| crystal | system | method | remark | result |
|---|---|---|---|---|
| bare (111)-oriented bixbyite Y2O3 surface | etch step CH2F2(g) → CH2F (on 1 O and 1 Y) + F (on 3 Y) (CH2F2 breaking its C-F bond), 1.94 nm² cell | r2SCAN+rVV10 | - | change in surface-normal dipole per cell with products adsorbed vs. the pre-reaction surface (outward positive) 0.11 e Å |
| (111)-oriented germanium in which every top surface atom carries one H atom | etch step (*Ge)SiH2F + HF(g) → *GeH + SiH2F2(g) (HF breaking the last Si-Ge back bond), 1.25 nm² cell | r2SCAN+rVV10 | - | out-of-plane dipole change per cell at the transition state (relative to the surface before reaction, positive outwards) -0.05 e Å; Hirshfeld (stockholder) charge of the reacting germanium atom in the activated complex 0.02 e; Hirshfeld (stockholder) charge of the reacting silicon atom in the activated complex 0.37 e; Hirshfeld (stockholder) charge of the reacting fluorine atom in the activated complex -0.17 e; Hirshfeld (stockholder) charge of the reacting hydrogen atom in the activated complex 0.03 e; outward surface dipole change per cell from before to after the step, with any gas-phase product removed 0.07 e Å |
| a-SiO2 with 4.1 F atoms/nm² | etch step (*O)2SiF2 + HF(g) + H2O(g) → (*O)SiF3 + *OH + H2O(g) (HF breaking the Si-O back bond, with H2O as the proton's relay; once the site has reacted with 1 HF), at the Si that starts bonded to F at 1.56, F at 1.57, O at 1.60 and O at 1.60 Å, whose 1.60 Å bond breaks, 1.45 nm² cell | r2SCAN+rVV10 | one patch of a glass that a learned potential made; one site of one small amorphous model; the surface is metastable, as it has a lower form | outward surface dipole change per cell from before to after the step, with any gas-phase product removed 0.13 e Å |
| GaN(10-10) slab whose top Ga atoms each carry one NH2 and whose top N atoms each carry one H | reaction NH2* + H2O2 → OOH* + NH3 (surface group's replacement), 0.99 nm² cell | r2SCAN+rVV10 | - | outward dipole moment change Δμ per cell after the reaction step, relative to the surface before it, excluding any gas-phase product -0.06 e Å |
| Si(110) slab with the remaining surface sites capped by H atoms | reaction GeCl3* + H* → GeCl2* + HCl(g) (elimination from an adsorbed fragment; the group's Cl leaves with the other site's H, and its Ge atom bonds to that site) at two bonded surface atoms (Ge-GeCl3 and Ge-H), 1.25 nm² cell | r2SCAN+rVV10 | the saddle may be that of another motion | surface-normal dipole of the simulation cell at the TS minus that of the surface before reaction (positive outwards) 0.06 e Å; Hirshfeld net atomic charge of the reacting hydrogen in the activated complex 0.03 e; Hirshfeld net atomic charge of the reacting chlorine in the activated complex -0.14 e |
| Si(100)-(2×1), with one H on each dimer atom | reaction Si-H* + Ti(C5Me5)(OMe)3 → Si-Ti(C5Me5)(OMe)2* + MeOH (ligand exchange on a hydrogen-ended surface), 1.18 nm² cell | r2SCAN+rVV10 | the saddle may be that of another motion | surface-normal dipole of the simulation cell at the TS minus that of the surface before reaction (positive outwards) 0.94 e Å; Hirshfeld net atomic charge of the reacting silicon in the activated complex -0.09 e; Hirshfeld net atomic charge of the reacting hydrogen in the activated complex 0.08 e; Hirshfeld net atomic charge of the reacting titanium in the activated complex 0.86 e; Hirshfeld net atomic charge of the reacting oxygen in the activated complex -0.19 e |
| AlN (000-1) surface, H-covered | neutral As atom on N's site, H on three top atoms in four, 1.00 nm² cell | r2SCAN+rVV10 | includes a rearrangement of the surface | change in the cell's outward dipole (with As in the top atomic layer (a covered site), from the slab with As in the fifth atomic layer) -0.37 e Å; change in the cell's outward dipole (with As in the top atomic layer (a threefold site), from the slab with As in the fifth atomic layer) -0.47 e Å; change in the cell's outward dipole (with As in the third atomic layer, from the slab with As in the fifth atomic layer) -0.22 e Å |
| amorphous Si3N4 with F and NH surface densities of 4.3 and 4.3 nm⁻², respectively | etch step (*N)2(*NH)SiF + HCl(g) → (*N)(*NH)SiClF + *NH (HCl breaking the Si-N back bond (to *N)), at the Si that starts bonded to F at 1.59, N at 1.69, N at 1.80 and N at 1.84 Å, whose 1.80 Å bond breaks, 1.16 nm² cell | r2SCAN+rVV10 | a ligand bridges two atoms, which the equation doesn't show; its edge-sharing tetrahedra may be unusually reactive; one patch of a glass that a learned potential made; one site of one small amorphous model; the surface is metastable, as it has a lower form | change in surface-normal dipole per cell with products adsorbed vs. the pre-reaction surface (outward positive) -0.09 e Å |
| clean In0.5Ga0.5As(110) surface | etch step COF2(g) → COF (on 1 As) + F (on 1 In) (COF2 breaking its C-F bond), 1.46 nm² cell | r2SCAN+rVV10 | the alloy is an ordered stand-in; the saddle covers only a later part of the step | out-of-plane dipole change per cell at the transition state (relative to the surface before reaction, positive outwards) -0.18 e Å |
| adsorbate-free GaP(110) | reaction Ga(C2H5)3(g) → Ga(C2H5)2* + C2H5* (dissociative adsorption; Ga(C2H5)2 goes to the P atom and C2H5 to the Ga atom) at two bonded surface atoms (bare Ga and bare P), 1.25 nm² cell | r2SCAN+rVV10 | - | Δμ⊥ of the cell (outward), products adsorbed relative to the surface before the step 0.46 e Å |
| hydroxylated monoclinic HfO2(001), with 7.6 bridging OH per nm² | reaction O-AlMeCl* + H2O → O-AlCl(OH)* + CH4 (co-reactant's ligand exchange; following O-H* + AlMe2Cl → O-AlMeCl* + CH4; the grafted Al is bonded to two O and one OH of the surface), 1.06 nm² cell | r2SCAN+rVV10 | - | outward dipole moment change Δμ per cell after the reaction step, relative to the surface before it, excluding any gas-phase product 0.02 e Å |
| clean AlN(11-20) | reaction GaCl3(g) → GaCl2* + Cl* (dissociative adsorption; GaCl2 goes to the Al atom and Cl to the N atom) at two bonded surface atoms (bare Al and bare N), 1.07 nm² cell | r2SCAN+rVV10 | - | surface-normal dipole of the simulation cell at the TS minus that of the surface before reaction (positive outwards) -0.30 e Å |
| hydroxylated monoclinic ZrO2(001), with 7.5 bridging OH per nm² | reaction O-H* + Ti(NMe2)4 → O-Ti(NMe2)3* + HNMe2 (first ligand exchange), 1.07 nm² cell | r2SCAN+rVV10 | - | outward dipole moment change Δμ per cell after the reaction step, relative to the surface before it, excluding any gas-phase product 0.54 e Å |
| hydroxylated α-Al2O3(0001), with 15.3 bridging OH per nm² | reaction O-H* + (O)2Zr(C5H5)(NMe2)* → (O)3Zr(C5H5)* + HNMe2 (later ligand exchange; following O-H* + ZrCp(NMe2)3 → O-Zr(C5H5)(NMe2)2* + HNMe2 and then O-H* + O-Zr(C5H5)(NMe2)2* → (O)2Zr(C5H5)(NMe2)* + HNMe2; the grafted Zr is bonded to three O of the surface), 1.37 nm² cell | r2SCAN+rVV10 | the proton has already passed before the step; the starting fragment isn't quite the equation's | outward dipole moment change Δμ per cell after the reaction step, relative to the surface before it, excluding any gas-phase product -0.18 e Å |
| β phase of the c(4×4) reconstruction of clean AlAs(001) | reaction InCH3(g) → InCH3* (adsorption of a growth species), 1.28 nm² cell | r2SCAN+rVV10 | a bond of the slab itself opens | change in the cell's outward dipole (with the molecule adsorbed, from the slab before adsorption) 0.05 e Å |
| clean w-ZnO(10-10) | etch step SOCl2(g) → Cl (on 2 Zn) + SOCl (on 1 O and 1 Zn), with the surface's Zn-O formed, and Zn-O parted (SOCl2 breaking its S-Cl bond), 1.34 nm² cell | r2SCAN+rVV10 | a lower product lies off this path | change in surface-normal dipole per cell with products adsorbed vs. the pre-reaction surface (outward positive) -0.24 e Å |
| In2O3(111) (bixbyite), fluorinated with 10.1 F atoms per nm² | etch step *InF3 + *O + HF(g) + HF(g) → *InF3-F + *O-H + HF(g) (HF splitting its H-F bond over InF3 and O, with a second HF as the proton's relay), at a site with one In that starts bonded to O at 2.09, O at 2.17, O at 2.29, F at 2.11, F at 2.16 and F at 2.24 Å, 1.78 nm² cell | r2SCAN+rVV10 | a surface atom is also pulled from its site; the surface has many forms, and lower ones may exist | outward surface dipole change per cell from before to after the step, with any gas-phase product removed 0.08 e Å |
| bare β-Ga2O3(010) | etch step Cl2(g) → Cl (on 1 O) + Cl (on 2 Ga), with the surface's O-Ga formed (Cl2 breaking its Cl-Cl bond), 1.37 nm² cell | r2SCAN+rVV10 | the surface is metastable, as it has a lower form | change in surface-normal dipole per cell with products adsorbed vs. the pre-reaction surface (outward positive) 0.04 e Å |